Crystal, Case, Theory, Remark, Result
gaseous TiCp(NH2)3, name: triamido(cyclopentadienyl)titanium, B2GP-PLYP-D3(BJ)//ωB97X-D3(BJ), not checked against measurements, vertical ionization energy 8.31 eV; adiabatic ionization energy (the cation is rearranged) 8.06 eV; adiabatic electron affinity 0.10 eV; anion vertical detachment energy 0.60 eV
gaseous SiH2FBr, name: bromofluorosilane, B2GP-PLYP-D3(BJ)//ωB97X-D3(BJ), -, vertical ionization energy 11.21 eV; adiabatic ionization energy 10.80 eV
gaseous SeS, name: selenium monosulfide, CCSD(T)//ωB97X-D3(BJ), not checked against measurements, vertical ionization energy 9.02 eV; adiabatic ionization energy 9.04 eV; vertical electron affinity 1.62 eV; anion vertical detachment energy 1.88 eV
gaseous ScCp3, name: tris(cyclopentadienyl)scandium, r2SCAN-D4//ωB97X-D3(BJ), not checked against measurements, vertical ionization energy 6.52 eV; adiabatic ionization energy 6.43 eV; vertical electron affinity 0.38 eV; adiabatic electron affinity 0.67 eV; anion vertical detachment energy 0.64 eV
gaseous TeI3, name: tellurium triiodide, B2GP-PLYP-D3(BJ)//ωB97X-D3(BJ), not checked against measurements, vertical ionization energy 7.84 eV; adiabatic ionization energy 7.24 eV; adiabatic electron affinity 3.72 eV
gaseous Al(nPr)Cl2, name: dichloro(propyl)aluminium, B2GP-PLYP-D3(BJ)//ωB97X-D3(BJ), -, vertical ionization energy 10.35 eV; adiabatic ionization energy 9.33 eV
gaseous LuF2, name: lutetium difluoride, CCSD(T)//ωB97X-D3(BJ), not checked against measurements, vertical ionization energy 6.97 eV; adiabatic ionization energy 6.94 eV; vertical electron affinity 1.44 eV; adiabatic electron affinity 1.53 eV; anion vertical detachment energy 1.55 eV
gaseous TaF2(OH), name: difluoro(hydroxo)tantalum, r2SCAN-D4//ωB97X-D3(BJ), not checked against measurements, vertical ionization energy 7.37 eV; adiabatic ionization energy 7.27 eV; adiabatic electron affinity 0.57 eV; anion vertical detachment energy 0.92 eV
gaseous VCl2, name: vanadium dichloride, CCSD(T)//ωB97X-D3(BJ), not checked against measurements, vertical ionization energy 9.46 eV; adiabatic ionization energy 9.09 eV; vertical electron affinity 1.29 eV; adiabatic electron affinity 1.42 eV; anion vertical detachment energy 1.73 eV
gaseous Pd(PF3)3, name: tris(trifluorophosphine)palladium, PBE0-D3(BJ)//ωB97X-D3(BJ), not checked against measurements, vertical ionization energy 9.51 eV; adiabatic ionization energy 8.30 eV; vertical electron affinity 1.06 eV; adiabatic electron affinity 1.46 eV; anion vertical detachment energy 1.86 eV
gaseous CdH, name: cadmium monohydride, ωB97M-V//ωB97X-D3(BJ), not checked against measurements, vertical ionization energy 7.51 eV; adiabatic ionization energy 7.48 eV; vertical electron affinity 0.86 eV; adiabatic electron affinity 0.98 eV; anion vertical detachment energy 1.09 eV
gaseous AlH(iPr), name: hydrido(isopropyl)aluminium, r2SCAN-D4//ωB97X-D3(BJ), not checked against measurements, vertical ionization energy 7.20 eV; vertical electron affinity 0.54 eV; adiabatic electron affinity 0.90 eV; anion vertical detachment energy 1.12 eV